First-principles data

| compound | space group | case | method | remark | result |
|---|---|---|---|---|---|
| Al(CH3CH(CH2)CH3)2Cp adsorbed on Al/Cu-terminated η2-CuAl(001) (axes b < c < a) | - | - | rev-vdW-DF2 | an adsorbate's ring lies on the surface, and has nearly left its metal | ZPE change on adsorption -0.07 eV; sum of net atomic Bader charges over the adsorbate -1.55 e; ΔΦ_ads at an area of 1.48 nm² per adsorbate -0.26 eV; harmonic ν_max of the adsorbate 3075 cm-1 |
| oxidation of the Si-H bond of Si(OSiH3)2(SiH3)-H by H2O2 in aqueous HF-containing solution, Si(OSiH3)2(SiH3)-H modelling native SiOx on Si | - | multi-step oxidation pathway, 3 extra explicit waters, 1 mol L⁻¹ pre-associated etchant | LC-ωPBE-D3(BJ)/SMD//B3LYP-D4 | this method missed its lab check; in ωB97M-V/SMD it lies below a neighboring minimum, so is no barrier from that side | ΔG‡(TS1) vs. separated reactants (Si–O formation + H transfer, 25 °C) 62.5 kJ mol⁻¹ |
| H-saturated Si(100)-2×1 (two H per dimer, one on each Si) | - | band of the umbrella of CH3 bonded to C (one mode per cell) at the reacting site after the step Si-H* + Ru(EtCp)(dmpd) → Si-Ru(EtCp)* + Hdmpd (dmpd = 2,4-dimethylpentadienyl), A_cell = 1.2 nm² | r²SCAN+rVV10 | not checked against measurements; the product may have lower forms | IR intensity per cell with the field normal to the surface 0.5 km/mol |
| amorphous In-Ga oxide (In:Ga = 1:1) | - | In atom (bonded to 5 O; 2.65 Å from the defect) at interstitial H (charge +1; as a hydroxyl; nearest metals Ga at 2.5 Å, In at 2.6 Å, In at 2.9 Å, Ga at 3.1 Å and Ga at 3.2 Å) | DFT-r2SCAN | not checked against measurements; a learned potential made the glass; without the cell's charged background, about 0.2 eV higher per unit of positive charge; with the core hole its sign may differ | initial-state In 1s binding energy relative to the average for indium in the defect-free film 0.16 eV; initial-state In 1s core-level binding energy shift relative to the same atom in the defect-free structure 0.22 eV |
| NH2 adsorbed on Mo(110) precovered with 2.3 (EtCp) per nm² | - | 1.75 nm² cell | RPBE//rev-vdW-DF2 | the same calculation in rev-vdW-DF2 missed its lab check on clean surfaces; the clean surface's cell may differ in width | weakening of adsorption relative to the clean surface (positive if weaker) 0.69 eV |
| α-cristobalite SiO2(101) with 4.9 single silanols per nm² | - | O atom (in C2H7O3Si; bonded to 2 O) of the adsorbed product of the step O-SiHMe2* + O3 → O-SiMe2(OOOH)* (earlier: SiH2Me2 binds at O-H and loses H as H2), coverage 0.61 per nm² | PBEsol ΔSCF on r²SCAN+rVV10 geometries | not checked against measurements; the product may have lower forms; less sure, as electrons probably drifted into a level that the hole pulls down | ΔEB(O 1s) vs. gaseous O3 (O bonded to 2 O) -6.55 eV |
| Os | P63/mmc | free-standing 1.08 nm thick (0001) film, 5 atomic layers, with 7.7 H atoms/nm² adsorbed in an ordered layer on the top face, 300 K, current along [11-20] | PBEsol + non-self-consistent spin-orbit coupling on rescaled r²SCAN geometries | not checked against measurements | width-normalized ballistic conductance 17.9 G₀/nm; ballistic conductance per unit area 1.29 ×10¹⁵ S/m²; ballistic G/A as a fraction of the bulk value 1.14; bulk-normalized conductivity (CRTA, same τ as bulk) 0.777; ballistic conductance ratio G/G_clean (same crystallographic direction) 0.857 |
| h-BN | - | C-Mg pair (C(B)–Mg(B)), at the measured lattice, charge -1, spin 1/2, about C1 symmetry, nucleus: B with 3 N at 1.38 to 1.51 Å, 2.59 Å from the atom with the most spin | DFT-HSE06 | this charge is never the stable one | boron-11 quadrupole coupling constant (QCC) 3.36 MHz; η 0.47; N↑ − N↓ in the atom's Voronoi cell 0.035 electrons; s-orbital spin population in the atom's PAW sphere 0.001 electrons; atomic p spin population ρp (PAW sphere) 0.018 electrons |
| Ti(N(CH3)2)2Cl adsorbed on Al-terminated Al3Ti(110) precovered with 8.6 C per nm² | - | lateral cell area: 1.4 nm² | rev-vdW-DF2 | the surface itself rearranges; the layer rearranges into a higher form than its reference, and a lower one may exist; an adsorbed state may be short-lived; the layer has a lower arrangement that the search missed; may include a further rebuilding of the surface | adsorbate Ti–Cl bond length 2.56 Å |
| Mg/NiSi(010) (single adatom, clean surface, Pnma setting with b shortest) | - | - | transition-state theory on RPBE with r²SCAN+rVV10's prefactor | the same calculation in r2SCAN+rVV10 missed its lab check on barriers; probably depends on the cell's size; the thin slab distorts; the surface is metastable, as it has a lower form | jump rate per path along the easiest diffusion direction at 25 °C 3900 s⁻¹; jump rate per path along the easiest diffusion direction at 100 °C 260000 s⁻¹; jump rate per path along the easiest diffusion direction at 250 °C 3e+07 s⁻¹; jump rate per path along the easiest diffusion direction at 400 °C 4.3e+08 s⁻¹ |
| P3̅m1 HfS2 with Cl at 3.1×10²⁰ cm⁻³ on 1.04% of S sites | - | non-SOC calculation, bulk layered phase, ordered array of charge-neutral dopants, undoped lattice constants from r2SCAN+rVV10 | TASK on r²SCAN+rVV10 geometries | the same calculation in HSE06 missed its lab check | optical effective mass m*_opt from rigidly filling the undoped host's conduction band with as many electrons 0.680 m₀; unscreened plasma energy of the undoped host in the rigid-band approximation at the same electron concentration 0.793 eV |
| GaF3(01-12) at its fivefold site | - | ligand transfer F* + AlCl3 → Cl* + AlFCl2, which hands Cl to a top Ga atom (originally bonded to 5 F), 2.01 nm² cell | RPBE//r²SCAN+rVV10 | not checked against measurements; the ligand ends on another atom | reaction energy from the most stable bound state found to the separated products 1.36 eV |